Q: What does PW91 give for Ba$_{2}$CdO$_{2}$Se$_{2}$Zn [Pm]?
A: The CBM effective mass is 0.28 m_e.

Q: What does PBEsol give for Mg$_{2}$N$_{4}$SiSn [Pc]?
A: The CBM effective mass is 0.26 m_e.

Q: What does LDA give for a sheet of Hf4ZrSe10 [C2/m] (1 layer) (remark: doubtful)?
A: The CBM effective mass is 0.32 m_e.

Q: What does LDA give for ordered AlAs$_{0.25}$P$_{0.75}$ [P$\bar{4}$3m]?
A: The CBM effective mass is 0.30 m_e.

Task: estimate the r2SCAN result for AlGaLu$_{2}$O$_{6}$ [R3].
Answer: CBM effective mass 0.40 m_e

Q: What does PBE give for pyrite-type magnesium ditelluride?
A: The CBM effective mass is 0.49 m_e.

Task: estimate the PW91 result for InBN2 [P3m1].
Answer: CBM effective mass 0.16 m_e

Q: What does PBE give for WMoO6 [Pmc21]?
A: The CBM effective mass is 0.86 m_e.